When Sn at the Ru/TiN coincidence phase boundary, (0001) plane of Ru against the Ti-terminated (111) plane of TiN (solute on the most open Ru site, one per 1.01 nm², 16:13 cell match, 13.9° rotation, TiN strain 0.3% and 0.3%) is calculated with DFT-r2SCAN (remark: not checked against measurements; an idealized interface, with no sites tried inside the TiN), the segregation energy from a substitutional site in bulk Ru (negative if bound) is -0.59 eV.

We ran DFT-HSE06 on an oxygen–silicon divacancy (Vac_O–Vac_Si) in ZrSiO4 (I4_1/amd) (charge -3, spin 1/2, about Cs symmetry, nucleus: Si with 4 O at 1.63 to 1.64 Å, 2.93 Å from the atom with the most spin) (remark: the isotropic part lacks core polarization) and found that its principal ²⁹Si hyperfine value (smallest in size) is -38.8 MHz, its principal ²⁹Si hyperfine value (middle in size) is -39.2 MHz and its principal ²⁹Si hyperfine value (largest in size) is -40.8 MHz.

We ran r²SCAN+rVV10 on the reaction Zr(dmae)* + F* + Hdmae(g) → Zr(dmae)2* + HF(g) (dmae = 2-dimethylaminoethoxide) at a top Zr atom (originally bonded to 6 F; already out on the surface, 6.4 Å from its lattice site) on fluorinated monoclinic ZrO2(-111), with 18.0 F per nm² (in a rebuilt form of the surface, 1.33 nm² cell) (remark: not checked against measurements; includes a rearrangement of the surface; the surface has many rebuilt forms, and lower ones may exist; the surface is metastable, as it has a lower form) and found that its reaction energy of the ligand's uptake is -0.83 eV.

When a N–N defect pair (N_O–N_O) in anatase TiO2 (I4_1/amd) (charge +4, C2 symmetry, atom: the other of the defect's two N, with 1 N and 2 Ti as neighbours) is calculated with DFT-r2SCAN, the single-atom (Einstein) wavenumber (stiffest axis, with all other atoms held) is 1659 cm-1, the single-atom (Einstein) wavenumber (middle axis, with all other atoms held) is 359 cm-1 and the single-atom (Einstein) wavenumber (softest axis, with all other atoms held) is 261 cm-1.